Calculated properties

formula  space group  case  method  remark  principal ²⁹Si hyperfine value (smallest in size) [MHz]  principal ²⁹Si hyperfine value (middle in size) [MHz]  principal ²⁹Si hyperfine value (largest in size) [MHz]
c-Si  -  Li_{i}-Pt_{Si}, charge 0, spin 1/2, about C1 symmetry, nucleus: Si with 4 Si at 2.35 to 2.36 Å, 3.86 Å from the atom with the most spin, mean of 2 alike  hybrid DFT (HSE06)  the ground state is unsure; the isotropic part lacks core polarization  -19.9  -20.9  -31.4
zircon-type HfSiO4  -  Ti_{Hf}-F_{O}, charge 0, spin 1/2, about Cs symmetry, nucleus: Si with 4 O at 1.63 to 1.64 Å, 3.58 Å from the atom with the most spin  hybrid DFT (HSE06)  the isotropic part lacks core polarization  -2.08  -2.16  -3.50
alpha-quartz SiO2  P3221  Ir on Si's site, charge -2, spin 1/2, about C1 symmetry, nucleus: Si with 4 O at 1.58 to 1.65 Å, 2.96 Å from the atom with the most spin  hybrid DFT (HSE06)  the isotropic part lacks core polarization  -8.54  -9.27  -13.3
4H-SiC  -  Ti_{Si}-Cl_{C}, 4H polytype, charge 0, spin 1/2, on the quasi-cubic site of C and the quasi-cubic site of Si, about Cs symmetry, nucleus: Si with 4 C at 1.84 to 1.94 Å, 2.7 Å from the atom with the most spin, mean of 2 alike  hybrid DFT (HSE06)  the ground state is unsure; the isotropic part lacks core polarization  -23.4  -24.5  -26.9
zinc-blende SiGe  F-43m  Cd on Si's site, an ordered alloy, charge 0, spin 1, about C3v symmetry, nucleus: Si with 4 Ge at 2.37 to 2.41 Å, 4.79 Å from the atom with the most spin, mean of 3 alike  hybrid DFT (HSE06)  the ground state is unsure; probably depends on the cell's size; the isotropic part lacks core polarization  -0.57  -0.79  -3.75
β-Si3N4  P63/m  Os on Si's site, charge +2, spin 1, about Cs symmetry, nucleus: Si with 4 N at 1.70 to 1.78 Å, 2.96 Å from the atom with the most spin  hybrid DFT (HSE06)  the ground state is unsure; the isotropic part lacks core polarization  -12.3  -12.6  -16.6